First-principles data

1. triclinic ZrS2Br2 (P-1), isolated sheet, 1-layer: PET-OMAD-S+D3(BJ) (machine-learned potential) cleavage energy Ecl 0.40 J/m²
2. La2AuAl7 (P4mm): DFT-r2SCAN DOS near EF (about ±0.4 eV) 0.353 states/eV per atom
3. monoclinic In4Cu3Ni5 (P2/m), neutral missing Cu atom (next to 4 In and 8 Ni), 24-atom host supercell: DFT-r2SCAN mean radial shift ⟨Δr⟩ of the defect's first neighbours (negative if inward) 0.017 Å, maximum atomic displacement in the host lattice 0.138 Å
4. Ni2V4P3, thin film exposing the (010) face, thickness ≈ 10 Å, indexed as {10-10} in the underlying hexagonal cell: HSEsol theoretical band gap 0.00 eV
5. tetragonal Ni14VGe (P4/mmm), neutral missing Ni atom (site 1 of 5), 32-atom host supercell: PBEsol+DMFT largest paramagnetic-state d-shell local moment at long times 0.363 Bohr magnetons, max. instantaneous d moment 1.908 Bohr magnetons
6. orthorhombic HfAs (Cmcm), (0 1 0) slab, 9.7-Å-thick slab: DFT-r2SCAN work function φ 4.45 eV
7. BaNd2CoO5 (Immm): OFR2 magnetization M 0.88 μ_B/atom
8. Y3ScO6 (Cmc21): DD-RSH-CAM theoretical widest gap in the density of states around EF 6.869 eV, theoretical E_gap (HOMO-LUMO) 6.869 eV
9. trigonal Ga2Pt2CaBa (P-3m1), (11-20) slab, 6.6-Å-thick slab: DFT-r2SCAN mean NN distance 2.700 Å, distance between the top and bottom atomic planes of the slab 4.497 Å, minimum atomic pair distance r_min 2.483 Å
10. Hf4ZrSe8Te2 (Cm), sheet, 1 layer: HSE06+D3(BJ) theoretical smallest direct gap 0.516 eV
11. rhombohedral CuP2BiSe6 (R-3), isolated sheet, 1-layer: vdW-DF3-opt2 (remark: doubtful) CBM depth below vacuum 4.54 eV
12. cubic Zn4MnZr (F-43m): HSE12 DOS near EF (about ±0.4 eV) 0.391 states/eV per atom, spin polarisation near the Fermi level -43.85 %, maximum atom-resolved spin moment 4.077 Bohr magnetons